Computed values

InGaAs2 [R3m], on the lattice of InGaP2
functional: HSE03
calculated VBM–CBM gap: 1.0 eV
measured: unstrained Ga0.5In0.5As (alloy, F-43m): band gap 0.75 eV

monoclinic InWN₃ [P2₁/m]
functional: DD-RSH-CAM
calculated VBM–CBM gap: 2.3 eV